{"formula": "Al4Co2Mn", "sg": "#166", "case": "neutral Al vacancy defect (VAl) (10-fold site), cell size N_atoms = 42", "xc": "DFT-PBEsol", "electronic density of states near the Fermi level (within about 0.4 eV) [states/eV per atom]": 0.537, "spin polarization around the Fermi energy [%]": 0.38, "M_tot per cell [Bohr magnetons]": 1.904, "max. atomic spin moment ms [Bohr magnetons]": 2.824}
{"formula": "Cs2N3Br", "sg": "#127", "xc": "DFT-r2SCAN", "remark": "doubtful", "directional harmonic mean hole mass ⟨1/mh*⟩⁻¹ [m₀]": 3.309}
{"formula": "Ga2Mn2Se5", "case": "2D sheet", "xc": "DFT-r2SCAN", "remark": "not the ground state", "work function [eV]": 4.11}
{"formula": "Ge5Si3C2", "sg": "Imm2", "xc": "DFT-HSE06", "remark": "doubtful: it includes the strain energy of another functional's geometry", "heat of formation [eV/atom]": 0.41}
{"formula": "YSc5Ga2N8", "sg": "Cm", "case": "neutral Ga vacancy (5-fold site), 48-atom cell, from the pure elements", "xc": "DFT-HSE06", "remark": "doubtful: it includes the strain energy of another functional's geometry", "formation enthalpy [eV]": 6.71}
{"formula": "PdCoSb2", "sg": "#164", "xc": "DFT-HSE06", "electronic density of states near the Fermi level (within about 0.2 eV) [states/eV per atom]": 0.417, "avg. Fermi velocity vF [10⁵ m/s]": 7.282}
{"formula": "BiLa2Te", "sg": "#141", "xc": "optPBE-vdW", "remark": "without LO-TO splitting", "ω_max(Γ) [cm^-1]": 132}
{"formula": "CoYSi", "sg": "#129", "xc": "BEEF-vdW", "remark": "doubtful: it includes the strain energy of another functional's geometry", "heat of formation [eV/atom]": -0.72}
{"formula": "Mg2AgInS4", "sg": "Cm", "case": "(010) surface, 6.1 Å film", "xc": "HSEsol", "valence band maximum below the vacuum level [eV]": 6.02}
{"formula": "LiHAlPO5", "sg": "P-1", "case": "neutral Al vacancy (site 2 of 2), 36-atom cell", "xc": "MGGAC", "remark": "doubtful: differences from other cells or methods may come from unequal k-meshes, smearings or other settings", "max. atomic spin moment ms [Bohr magnetons]": 0.711}
{"formula": "VTi3Hf2N6", "sg": "#6", "case": "substitutional F impurity at the N site (F_{N}) (next to 2 Hf, 2 Ti and 2 V), on 1 of 12 sublattice sites", "xc": "PBEsol+DMFT", "maximum PM-phase persistent d-shell moment [Bohr magnetons]": 1.991, "maximum short-time (τ = 0) d-shell moment [Bohr magnetons]": 2.451}
{"formula": "Pt2Au13", "sg": "P-1", "xc": "DFT-r2SCAN", "electronic density of states near the Fermi level (within about 0.4 eV) [states/eV per atom]": 0.292}